First-principles data

Task: estimate the r2SCAN result for magnesium silver antimonide (MgAg₂Sb) in I4/mmm.
Answer: unscreened intraband plasma energy 5.74 eV, minimum unscreened ħω_p over polarizations 4.99 eV, lowest plasmon energy 11.98 eV, −Re(ε)/Im(ε) at a wavelength of 633 nm 0.45, αs (opaque sample) 39 % and luminous transmittance of a 10 nm thick film 31 %

Task: estimate the r2SCAN result for Ba₄Ag₂Zn intermetallic in I4/mmm.
Answer: unscreened intraband plasma energy 3.79 eV, minimum unscreened ħω_p over polarizations 3.70 eV, lowest plasmon energy 8.21 eV, −Re(ε)/Im(ε) at a wavelength of 633 nm 0.16, αs (opaque sample) 45 % and luminous transmittance of a 10 nm thick film 52 %

Q: What does r2SCAN give for MoRu2 in C2/m?
A: The unscreened intraband plasma energy is 5.68 eV, the minimum unscreened ħω_p over polarizations is 5.08 eV, the lowest plasmon energy is 11.06 eV, the −Re(ε)/Im(ε) at a wavelength of 633 nm is 0.05, the αs (opaque sample) is 30 % and the luminous transmittance of a 10 nm thick film is 10 %.

Task: estimate the r2SCAN result for RuZn₅ intermetallic in Immm.
Answer: unscreened intraband plasma energy 4.33 eV, minimum unscreened ħω_p over polarizations 2.84 eV, lowest plasmon energy 14.09 eV, αs (opaque sample) 51 %, luminous transmittance of a 10 nm thick film 31 % and hyperbolic window width 0.00 eV

Q: What does r2SCAN give for body-centered cubic arsenic?
A: The unscreened intraband plasma energy is 13.12 eV, the lowest plasmon energy is 19.33 eV, the −Re(ε)/Im(ε) at a wavelength of 633 nm is 1.2, the αs (opaque sample) is 12 %, the luminous transmittance of a 10 nm thick film is 7 % and the interband ε2 averaged over 800–2500 nm is 19.

Q: What does r2SCAN give for TiZrCS in P6₃mc?
A: The unscreened intraband plasma energy is 2.90 eV, the minimum unscreened ħω_p over polarizations is 2.25 eV, the lowest plasmon energy is 21.16 eV, the αs (opaque sample) is 48 %, the luminous transmittance of a 10 nm thick film is 39 % and the hyperbolic window width is 0.00 eV.

Q: What does r2SCAN give for ScZnGe in Pnma?
A: The unscreened intraband plasma energy is 3.20 eV, the minimum unscreened ħω_p over polarizations is 3.00 eV, the lowest plasmon energy is 15.49 eV, the αs (opaque sample) is 47 %, the luminous transmittance of a 10 nm thick film is 24 % and the hyperbolic window width is 0.00 eV.

Task: estimate the r2SCAN result for Y₆Pd₂Au intermetallic in Immm.
Answer: unscreened intraband plasma energy 1.39 eV, minimum unscreened ħω_p over polarizations 1.26 eV, lowest plasmon energy 11.46 eV, −Re(ε)/Im(ε) at a wavelength of 633 nm 0.23, αs (opaque sample) 42 % and luminous transmittance of a 10 nm thick film 28 %

Q: What does r2SCAN give for Sr₂Ir intermetallic in Fm3̄m?
A: The unscreened intraband plasma energy is 3.36 eV, the lowest plasmon energy is 0.82 eV, the interband absorption onset energy is 1.05 eV, the width Δ(ħω) of the transparency band above the plasmon is 0.24 eV, the −Re(ε)/Im(ε) at a wavelength of 633 nm is 0.28 and the αs (opaque sample) is 55 %.

Q: What does r2SCAN give for YRhPt4 in Cmmm?
A: The unscreened intraband plasma energy is 4.99 eV, the minimum unscreened ħω_p over polarizations is 4.34 eV, the lowest plasmon energy is 21.55 eV, the −Re(ε)/Im(ε) at a wavelength of 633 nm is 0.53, the αs (opaque sample) is 31 % and the luminous transmittance of a 10 nm thick film is 21 %.

Q: What does r2SCAN give for Sc₂Ni intermetallic in Pnma?
A: The unscreened intraband plasma energy is 2.43 eV, the minimum unscreened ħω_p over polarizations is 1.76 eV, the lowest plasmon energy is 13.16 eV, the αs (opaque sample) is 47 %, the luminous transmittance of a 10 nm thick film is 27 % and the hyperbolic window width is 0.00 eV.

Q: What does r2SCAN give for CuAu₄Zn₄ intermetallic in I4/mmm?
A: The unscreened intraband plasma energy is 8.30 eV, the minimum unscreened ħω_p over polarizations is 8.23 eV, the −Re(ε)/Im(ε) at a wavelength of 633 nm is 1.5, the αs (opaque sample) is 18 %, the luminous transmittance of a 10 nm thick film is 32 % and the hyperbolic window width is 0.00 eV.

Q: What does r2SCAN give for yttrium iridium boride (Y₂Ir₉B₆) in P6/mmm?
A: The unscreened intraband plasma energy is 4.12 eV, the minimum unscreened ħω_p over polarizations is 3.99 eV, the lowest plasmon energy is 23.09 eV, the αs (opaque sample) is 52 %, the luminous transmittance of a 10 nm thick film is 34 % and the hyperbolic window width is 0.00 eV.

Q: What does r2SCAN+rVV10 give for indium bismuthide in Fm3̄m?
A: The unscreened intraband plasma energy is 8.26 eV, the lowest plasmon energy is 13.27 eV, the −Re(ε)/Im(ε) at a wavelength of 633 nm is 1.4, the αs (opaque sample) is 19 %, the luminous transmittance of a 10 nm thick film is 16 % and the interband ε2 averaged over 800–2500 nm is 26.

Task: estimate the r2SCAN result for AgAu2Sn4 in C2/m.
Answer: unscreened intraband plasma energy 6.20 eV, minimum unscreened ħω_p over polarizations 4.86 eV, lowest plasmon energy 12.12 eV, −Re(ε)/Im(ε) at a wavelength of 633 nm 0.83, αs (opaque sample) 23 % and luminous transmittance of a 10 nm thick film 17 %

Q: What does r2SCAN give for CoRh4ZnGa2 in P4/mmm?
A: The unscreened intraband plasma energy is 4.32 eV, the minimum unscreened ħω_p over polarizations is 4.13 eV, the lowest plasmon energy is 19.19 eV, the αs (opaque sample) is 43 %, the luminous transmittance of a 10 nm thick film is 20 % and the hyperbolic window width is 0.00 eV.

Q: What does r2SCAN give for Mg₃Pd₃AgZn₂ intermetallic in P6̄2m?
A: The unscreened intraband plasma energy is 5.97 eV, the minimum unscreened ħω_p over polarizations is 5.56 eV, the lowest plasmon energy is 11.02 eV, the −Re(ε)/Im(ε) at a wavelength of 633 nm is 0.56, the αs (opaque sample) is 29 % and the luminous transmittance of a 10 nm thick film is 31 %.

Q: What does r2SCAN give for Mo₂Ir₃Zn intermetallic in P4/mmm?
A: The unscreened intraband plasma energy is 6.51 eV, the minimum unscreened ħω_p over polarizations is 5.43 eV, the αs (opaque sample) is 34 %, the luminous transmittance of a 10 nm thick film is 11 %, the hyperbolic window width is 0.00 eV and the interband ε2 averaged over 800–2500 nm is 38.

Task: estimate the r2SCAN result for LaNi₃Pt₂ intermetallic in Cmmm.
Answer: unscreened intraband plasma energy 3.97 eV, minimum unscreened ħω_p over polarizations 3.66 eV, −Re(ε)/Im(ε) at a wavelength of 633 nm 0.20, αs (opaque sample) 38 %, luminous transmittance of a 10 nm thick film 20 % and hyperbolic window width 0.00 eV

Q: What does r2SCAN give for yttrium palladium copper germanide (YPdCuGe₂) in I4̄m2?
A: The unscreened intraband plasma energy is 5.45 eV, the minimum unscreened ħω_p over polarizations is 4.86 eV, the lowest plasmon energy is 15.62 eV, the −Re(ε)/Im(ε) at a wavelength of 633 nm is 0.08, the αs (opaque sample) is 44 % and the luminous transmittance of a 10 nm thick film is 35 %.

Task: estimate the r2SCAN result for titanium platinum carbide (Ti₂PtC) in R3̄m.
Answer: unscreened intraband plasma energy 4.18 eV, minimum unscreened ħω_p over polarizations 2.20 eV, lowest plasmon energy 10.91 eV, αs (opaque sample) 44 %, luminous transmittance of a 10 nm thick film 27 % and hyperbolic window width 0.00 eV

Q: What does r2SCAN+rVV10 give for SbSe₂ in Cmcm?
A: The unscreened intraband plasma energy is 3.65 eV, the minimum unscreened ħω_p over polarizations is 2.57 eV, the lowest plasmon energy is 6.90 eV, the αs (opaque sample) is 45 %, the luminous transmittance of a 10 nm thick film is 19 % and the hyperbolic window width is 0.00 eV.

Task: estimate the r2SCAN result for NiPS in P2₁3.
Answer: unscreened intraband plasma energy 2.89 eV, lowest plasmon energy 22.16 eV, αs (opaque sample) 52 %, luminous transmittance of a 10 nm thick film 29 % and interband ε2 averaged over 800–2500 nm 27

Task: estimate the r2SCAN result for ScZr₂Ru₃ intermetallic in P3̄m1.
Answer: unscreened intraband plasma energy 5.19 eV, minimum unscreened ħω_p over polarizations 5.12 eV, lowest plasmon energy 11.61 eV, αs (opaque sample) 46 %, luminous transmittance of a 10 nm thick film 24 % and hyperbolic window width 0.00 eV